DFT results

Compound	Space group	Method	Remark	Total magnetic moment per atom [μB per atom]
Hf4BaN6	C2/m	r2SCAN meta-GGA	-	0.00
Ba2SiS4	P21/m	r2SCAN+rVV10	-	0.00
Ru7Ta	P-6m2	r2SCAN meta-GGA	-	0.00
HfAg2Te3	C2/m	r2SCAN+rVV10	-	0.00
CdTm3N	Pm-3m	r2SCAN meta-GGA	4f moments left out	0.00
Ta2Ba4O9	P6_3/m	HSE06 hybrid DFT	-	0.00
Ga3CdSr	I-4m2	r2SCAN meta-GGA	-	0.00
SnHg7Tl24Br40	I-4m2	HSEsol	-	0.00
FeTcSi	P3m1	r2SCAN meta-GGA	-	0.00
Sr3Sb2Te2S4	R-3m	r2SCAN meta-GGA	-	0.00
Tl3SiTe3	P-1	r2SCAN+rVV10	-	0.00
SnZnAg2Se3S	Cm	r2SCAN+rVV10	-	0.00
Hf2SiAsTe2	P-4m2	r2SCAN+rVV10	-	0.00
W2BaO6	Cmcm	HSE06 hybrid DFT	-	0.11
GaAu2Mg	P6_3/mmc	r2SCAN meta-GGA	-	0.00
NiPbSr3O6	R-3c	r2SCAN meta-GGA	the magnetic order is undecided	0.18
Nb2Zr	I4/mmm	r2SCAN meta-GGA	-	0.00
GaSb2Te	P4/mmm	r2SCAN+rVV10	-	0.00
NbCu3Te2Se2	Cmm2	HSE06+D3	-	0.00
Pt5Ni4	C2/m	r2SCAN+rVV10	-	0.62
K3BS3	P2_1/c	r2SCAN+rVV10	-	0.00
Bi2O2Te	I4/mmm	HSE06 hybrid DFT	-	0.00
RhCu8Ag16P7Se32	P1	r2SCAN meta-GGA	-	0.00
NaCl-type CaTe	-	HSE06 hybrid DFT	-	0.00
NaSr6Nb(BO3)6	R-3	r2SCAN meta-GGA	-	0.00
Al3Ni2	I4/mmm	r2SCAN meta-GGA	-	0.00
Sc6La17SbO36	P1	GGA-PBEsol	-	0.00
Al8Fe4Gd	I4/mmm	r2SCAN meta-GGA	-	0.00
chalcopyrite NaPN2	I-42d	r2SCAN+rVV10	-	0.00
ZnTi4Ge7	I-4m2	r2SCAN meta-GGA	-	0.00
Ag4Mg8Sr	I4/mmm	r2SCAN meta-GGA	-	0.00
GaCr5	Cmmm	r2SCAN meta-GGA	-	0.50